DFT results

compound & symmetry & system & theory & remark & result \\
\hline
one additional Cl atom incorporated in an amorphous MoN matrix & - & in one cell, at the most stable site, with nearby atoms Mo 2.45, Mo 2.46, Mo 2.52, Mo 2.63, N 2.67, N 2.67 Å away, without zero-point energy & PBEsol on rescaled r2SCAN geometries & not checked against measurements; a most stable site has a host atom moved to another place, and a lower one may have been missed; a learned potential made the glass & solution energy E$_{s}$ per dissolved atom at the energetically preferred site, from Cl$_{2}$ gas -0.43 eV \\
aqueous ligand exchange reaction [Ge(HO$_{2}$)(OH)$_{5}$]²⁻ + H$_{2}$O$_{2}$ → [Ge(HO$_{2}$)$_{2}$(OH)$_{4}$]²⁻ + H$_{2}$O & - & ligand, in any protonation state: peroxide & ωB97M-V/C-PCM//B3LYP-D4 with no outer waters & not checked against measurements, and ωB97M-V/SMD's mean absolute error on binding constants is 8.1 log units & log_10 K (25 °C) 4.8 \\
zincblende gallium phosphide & - & $\mathrm{B_{Ga}}$ defect, 1e20 neutral defects per cm³ at 300 K, in the relaxation time approximation & r2SCAN + T-matrix and Boltzmann transport & this method missed its lab check & phonon frequency at 50% thermal conductivity accumulation 1.8 THz; phonon mean free path ℓ at which the normalised accumulated κ is 50% 650 nm \\
solid C2H8ClNOSi (SMILES C[N+]1(C)O[SiH2-]1Cl) & - & crystalline molecular solid, P$\bar{1}$ symmetry, primitive-cell Z = 2 & PBE0-D4//rev-vdW-DF2 & the same calculation in rev-vdW-DF2 missed its lab check on differences between like compounds; melting and decomposition are ignored; the molecule's bonding changes as it leaves the crystal & log10 vapour pressure (Pa) at -50 °C 1.6; log10 vapour pressure (Pa) at 0 °C 4.1; log10 vapour pressure (Pa) at 25 °C 5.0; log10 vapour pressure (Pa) at 50 °C 5.7; subl. temp. (VP = 1 mmHg) 232 K \\
Si(100) 2×1 with both atoms of every dimer bearing one F & - & etch step (*Si)GeF3 + HF(g) → *SiH + GeF4(g) (HF breaking the last Ge-Si back bond; once the site has reacted with 2 F2; Ge in place of the reacting Si atom), 1.18 nm² surface cell & rev-vdW-DF2//r2SCAN+rVV10 & not checked against measurements & adsorption energy of the unreacted molecule (negative = exothermic) -0.32 eV; overall reaction energy, separated reactants to separated products 0.09 eV; reaction energy from the separated reactants to the adsorbed products, before desorption -0.25 eV; energy to desorb the gaseous product 0.34 eV \\
barium palladium phosphide BaPd$_{2}$P$_{4}$ & I4/mmm & relaxed using the r2SCAN functional & HSE06 & - & average Fermi velocity 5.92 ×10⁵ m/s \\
the product complex of the gas-phase ligand exchange TiF4 + Al(CH3)2Cl → TiClF3 + Al(CH3)2F & - & singlet & PBE0-D3(BJ)//ωB97X-D3(BJ) & not checked against measurements & enthalpy at 298 K with respect to the infinitely separated reactants -92.2 kJ/mol \\
4H-silicon carbide & - & $\mathrm{C_{Si}}$-$\mathrm{F_{C}}$ pair, 4H polytype, charge 0, Cs symmetry, atom: the defect's F, with 1 Si as neighbours & r²SCAN & - & highest local vibrational mode (LVM) frequency with only this atom allowed to move 645 cm-1; middle principal Einstein frequency of the atom with the rest of the lattice held fixed 284 cm-1; lowest principal Einstein frequency of the atom with the rest of the lattice held fixed 218 cm-1 \\
(111) ISF in fcc Cu$_{0.75}$Zn$_{0.25}$ solid solution with random site occupancy & - & segregation-free & PBEsol on r2SCAN geometries & the same calculation in r2SCAN missed its lab check & fault energy -9.6 mJ/m² \\
N(CH$_{3}$)$_{2}$(a) + CH$_{3}$OH(a) → HN(CH$_{3}$)$_{2}$(a) + CH$_{3}$O(a) on a W(110) surface & - & - & RPBE//rev-vdW-DF2 & not checked against measurements & ΔE$_{r}$ (each adsorbed species calculated separately) -0.72 eV \\
initially bare NiAl(110), after adsorbing 17.3 S per nm² & - & 0.92 nm² cell & RPBE//r2SCAN+rVV10 & a rebuilt layer, which a real surface needn't reach; r2SCAN+rVV10 missed its lab check on level shifts; r2SCAN+rVV10's magnetism here may be an artefact & work function Φ 5.34 eV; Φ(modified) − Φ(unmodified) 0.72 eV \\
trimolybdenum silicide (Mo$_{3}$Si) & Pm$\bar{3}$n & F trapped at a vacancy of Si, fluorine with 5 Mo in its first coordination shell & r²SCAN & rough, from a coarse k-mesh & defect relaxation volume 0.7 Å³ \\
the aqueous cleavage of the In-N bond of In(OH)F(H2O)-NHIn(OH)2(H2O) (a cluster model of InN) by HF with H3O⁺ & - & 3 further explicit waters, etchant at 1 mol/L, its parts already together, a path on which the metal first binds the new group & ωB97M-V/SMD//B3LYP-D4 & this method missed its lab check; includes the metal's uptake of water; the metal may hold too few waters; forms with a further bridge, which can be much lower, were left out & electronic energy of the reactant complex relative to the isolated reactants -197.6 kJ/mol; electronic energy of transition state 1 (indium–fluorine bond formation) referenced to the infinitely separated reactants -184.5 kJ/mol; ΔE$_{el}$ of the intermediate vs. separated reactants (scissile bond intact, new non-aqua ligand on the metal) -225.4 kJ/mol; ΔE(TS2, In–N cleavage + H transfer) vs. separated reactants -144.7 kJ/mol; electronic energy of the post-reaction complex with respect to the separated reactants -225.4 kJ/mol \\
low-cristobalite SiO$_{2}$ (101) facet terminated by single silanols at 4.9/nm² & - & Cl atom (in C2H5Cl3Ta; bonded to Ta; accepting an H bond from O; one of 3 alike) of the adsorbed product of the step O-TaCl4* + BEt3 → O-TaEtCl3* + BEt2Cl (earlier: TaCl5 binds at O-H and loses Cl as HCl), surface coverage 0.61 nm⁻² & r2SCAN+rVV10 & the product may have lower forms & chlorine–tantalum bond length 2.36 Å; H···acceptor distance of the hydrogen bond accepted from O 2.28 Å; vertical position with respect to the top non-H surface atom prior to adsorption 1.1 Å \\
elementary step SiF(ads) + H(ads) → HF(ads) + Si(ads) on Ir(111) & - & - & rev-vdW-DF2 & - & r(F···Si) of the scissile bond in the transition structure 2.03 Å; TS F···H distance (bond formation) 1.09 Å; imaginary frequency of the transition state (magnitude, rigid slab) 596 cm-1; q$_{ads}$(TS), net Bader charge 1.12 e; ZPE difference between transition state and initial state -0.07 eV \\
reaction AlH2(Cp)* → AlH2* + (Cp)* on Al-terminated θ-CuAl2(001) & - & - & harmonic transition-state theory on rev-vdW-DF2 & this method missed its lab check on barriers & log10(k$_{1}$/s⁻¹), forward step, T = 200 °C 9.4; log10(k$_{1}$/s⁻¹), forward step, T = 300 °C 9.7; log10(k$_{1}$/s⁻¹), forward step, T = 400 °C 9.9; log10 k$_{b}$ (s⁻¹ per site, unit coverages) at 300 °C 8.1; log10 of the reaction probability per gas-surface collision at 300 °C 0.0 \\
amorphous phase of In-Ga-Zn-O with 1:4:1 cation stoichiometry & - & Ga atom (bonded to 4 O; 3.13 Å from the defect) at an O vacancy holding one H (charge +1; as H on metal; the missing O was bonded to 1 In and 2 Ga; nearest metals Zn at 2.0 Å, In at 2.3 Å, Ga at 2.7 Å, Ga at 3.1 Å and Ga at 3.4 Å) & LAK on r2SCAN geometries & such values missed their lab check; a learned potential made the glass; includes a lasting rearrangement of the glass & NQCC C_Q for Ga-71 13.4 MHz \\
the gas-phase dissociative ionization e⁻ + GeH(OH)2 → GeH(OH) + OH⁺ + 2 e⁻ & - & - & PBE0-D3(BJ)//ωB97X-D3(BJ) & not checked against measurements & reaction threshold energy from thermochemistry at 0 K 15.71 eV \\
interstitial B at the Σ3 (112)[1-10] symmetric tilt grain boundary in fluorite CoSi2 & - & 0.96 at/nm² of solute & r2SCAN + Landauer transport & this method missed its lab check on pure metals' clean boundaries; may not be converged & ΔRA relative to the clean boundary 0.11 fΩ m²; AR 1.82 fΩ m²; electron reflection coefficient R (mean) 59.6 %; Landauer conductance per unit cross-sectional area 0.3273 ×10¹⁵ S/m² \\
adsorbate-free Co(0001) surface & - & ordered monolayer of the phosphonic acid C12H27O3P (R-PO(OH)2 → RPO3H* + ½ H2, R = dodecyl), 1-molecule cell, 3.17 molecules/nm² & BEEF-vdW on rev-vdW-DF2 geometries & not checked against measurements & energy of reaction per attached molecule starting from the unfunctionalised substrate and the gas (negative if downhill) -1.91 eV; Φ$_{bare}$ 5.13 eV \\
gas-phase reaction HfEt → Hf + Et & - & - & a collision-limit estimate on r2SCAN-D4//PBE0-D3(BJ) & not checked against measurements; spin-orbit coupling is treated only roughly & upper limit of log10 k∞ (k∞ in s⁻¹) at 200 °C -7.8; upper limit of log10 k∞ (k∞ in s⁻¹) at 300 °C -3.6; upper limit of log10 k∞ (k∞ in s⁻¹) at 400 °C -0.7 \\
dissociative ionization of gaseous GeH$_{2}$(C$_{2}$H$_{4}$) into GeH(C$_{2}$H$_{4}$) + H⁺ + 2 e⁻ by electron impact & - & - & r2SCAN-D4//ωB97X-D3(BJ) & not checked against measurements & reaction threshold energy from thermochemistry at 0 K 16.42 eV \\
In transport along the Σ9 (221) symmetric [1$\bar{1}$0]-tilt grain boundary in face-centered cubic Cu & - & - & RPBE & the same calculation in r2SCAN missed its lab check & relative energy of substitutional In, referenced to the most stable In state there 0.14 eV; E(In_Cu + V_Cu pair) − E(most stable In state there) 0.00 eV; In interstitial(cy) energy relative to the In ground-state configuration there 0.87 eV \\
gas-phase DEA pathway from CF$_{2}$BrCF$_{2}$Br to Br plus a CF$_{2}$BrCF$_{2}$⁻ ion consisting of weakly bound subunits & - & parent molecule: 1,2-dibromotetrafluoroethane & PBE0-D3(BJ)//ωB97X-D3(BJ) & not checked against measurements & reaction threshold energy from thermochemistry at 0 K 0.11 eV \\
amorphous In-Ga oxide (In:Ga = 3:1) & - & In atom (bonded to 5 O; to 6 O without the defect; 2.65 Å from the defect) at an O vacancy (charge 0; the missing O was bonded to 2 In and 2 Ga; nearest metals Ga at 1.8 Å, In at 1.9 Å, Ga at 2.2 Å, In at 2.7 Å and Ga at 3.3 Å) & HSE06 on r2SCAN geometries & such values missed their lab check, which had only other elements; a learned potential made the glass; it may ionize in a larger cell & QCC C_Q for In-115 276 MHz \\
cyclo[C(CH2)CCHCHCH] adsorbed on Sc/Si-terminated ScSi(010) (axes c < a < b) & - & - & rev-vdW-DF2 & - & shortest interfacial C–Sc bond, adsorbate C to surface Sc 2.30 Å; longest intra-adsorbate C-C bond length 1.50 Å \\
the gas-phase reaction InCl3 + H2S → InCl2(SH) + HCl & - & - & CCSD(T)//PBE0-D3(BJ) & not checked against measurements & heat of reaction at 298 K (ΔH, negative if exothermic) 13.8 kJ/mol \\
zincblende Si$_{0.5}$Ge$_{0.5}$ & F$\bar{4}$3m & $\mathrm{Ta_{Si}}$ defect, atomically ordered alloy, net magnetization 0 μB/cell (q = +1), 1 μB/cell (q = 0), metastable structure at q = +1 & r²SCAN & one charge would lose its carrier to a band; such values missed their lab check & lattice relaxation energy in charge state +1, starting from the relaxed structure of charge state 0 0.03 eV; Huang–Rhys factor on the q = +1 potential energy surface, starting from the q = 0 structure 1.5; accepting-mode phonon energy ħΩ for charge state +1, along the +1/0 configuration coordinate 19 meV; lattice relaxation energy in charge state 0, starting from the relaxed structure of charge state +1 0.03 eV; Huang–Rhys factor on the q = 0 potential energy surface, starting from the q = +1 structure 1.5; accepting-mode phonon energy ħΩ for charge state 0, along the +1/0 configuration coordinate 19 meV \\
gas-phase electron-impact dissociative ionization HfCl$_{2}$(NH$_{2}$)$_{2}$ + e⁻ → NH$_{2}$⁺ + HfCl$_{2}$(NH$_{2}$) + 2e⁻ & - & - & B2GP-PLYP-D3(BJ)//ωB97X-D3(BJ) & not checked against measurements & reaction threshold energy from thermochemistry at 0 K 15.71 eV \\
scandium atom replacing molybdenum in a free-standing 2H-MoSe$_{2}$ monolayer & - & - & r2SCAN+rVV10 + spin-orbit coupling & such values missed their lab check & E(+/0) - E$_{VBM}$ -0.27 eV; E$_{CBM}$ - E(+/0) 1.74 eV; (+1/0) charge transition level relative to the vacuum level -5.75 eV \\
intermediate in the gas-phase ligand-exchange reaction TiBr$_{4}$ + AlI$_{3}$ → TiBr$_{3}$I + AlBrI$_{2}$ & - & singlet, both breaking and forming bonds present & PBE0-D3(BJ)//ωB97X-D3(BJ) & not checked against measurements & enthalpy at 298 K with respect to the infinitely separated reactants -49.1 kJ/mol \\
Ge–Ge bond rupture on HF$_{2}$⁻ attack in aqueous medium (germanium represented by the cluster GeH(GeH$_{3}$)(OH)–GeH$_{3}$) & - & explicit solvation by 3 further H2O, 1 mol dm⁻³ etchant, associative mechanism as an alternative to the lowest route found & PBE0-D3(BJ)/SMD//B3LYP-D4 & this method missed its lab check; rough, as a constrained structure stands in for a saddle; ωB97M-V's barriers for Ge and SiGe are far above those from measured etch rates & activation free energy at 25 °C (largest rise from the reactants or any earlier minimum) 126.7 kJ/mol \\